Calculated properties

[DFT (r2SCAN)] SrCrCoPdP3 (Pnma): volume = 16 Å³ per atom
[r2SCAN+U+rVV10] NiWO4 (Pc): crystal density = 7.78 g cm⁻³
[DFT (r2SCAN)] Ca3LaZrNb3O12 (Pc): heat of formation = -3.2 eV per atom
[DFT (r2SCAN)] Heusler Pd2MnIn(331) slab: vacuum work function = 4.2 eV